DFT results

When cleavage through a sheet of Be on Si sites in the (111) plane of Si (Fd-3m) (1.95 Be per nm² or 1 per 4 primitive cells of the plane, neutral cell, cut between atomic planes 2.36 Å apart) is calculated with r²SCAN (remark: on a k-mesh that may miss the band edges), the theoretical band-gap energy at an unrelaxed cleavage opening of 2.2 Å is 0.00 eV.

We ran HSE06 on r²SCAN geometries on GaN (P6$_3$mc, #186) (hexagonal wurtzite, shear plane (11$\bar{2}$2), shear direction [$\bar{1}$$\bar{1}$23], cell otherwise free to deform) (remark: on a coarse k-mesh that may miss the band edges) and found that its E$_g$ at the highest stress reached with r2SCAN is 2.00 eV.